First-principles data

ordered Mo0.75W0.25Te2, two-dimensional (2D) nanosheet by GGA-PBE (remark: doubtful) => energy of formation -0.23 eV/atom